Simulation summary

CaCO3 (Ama2), +2% biaxial strain in the (001) plane, other dimensions held by PBE+D3(BJ) → calculated band gap Eg 4.62 eV
TaVSe5 (No. 6) by GGA-PBE → electronic density of states near the Fermi level (within about 0.2 eV) 0.696 states/eV per atom, spin polarisation near the Fermi level 39.22 %, largest on-site spin moment 1.048 μ_B
GaAl2N3 (No. 71), (001) biaxial strain, ε = +2% by GGA-PBE → volume per atom 9.2 Å³ per atom
Fe3CoPt3Ni5 (Pmm2), +3% biaxial strain in the (001) plane by EAM (force field) → volume per atom 11.7 Å³ per atom
B2 CoGa (No. 221) by GGA-PBE → cell parameter a 2.883 Å, crystallographic density Dx 8.914 g cm⁻³, mean nearest-neighbour (NN) spacing 2.497 Å; vs experiment: a = 2.86 Å (B2)
Sr2NbPbO6 (No. 123) by LDA → crystallographic density Dx 6.745 g cm⁻³, mean nearest-neighbour (NN) spacing 2.180 Å, cell parameter a 4.116 Å, lattice constant c 8.303 Å, Pb-site bond length averaged over the 6 nearest neighbours 2.125 Å
Pb6SSe5 (No. 12) by PW91 → volume per atom 30.0 Å³ per atom
Mg3Li2Au (No. 164), (10-10) biaxial strain, ε = -1.5% by RPBE → volume per atom 18.6 Å³ per atom
KCuH2O2 (C2) by PW91 → conduction-band effective mass 0.83 m_0
ordered W0.5Mo0.5N (No. 194) by r²SCAN → wavenumber of the lowest-lying optical phonon at the Brillouin zone centre (negative if imaginary) 78.88 cm-1
SnBiSbTe4 (No. 160) by rVV10 → volume per atom 34.8 Å³ per atom
V2WMoTe8 (No. 156), (0001) biaxial strain, ε = +1% by GGA-PBE → net magnetic moment μ 0.14 μB per atom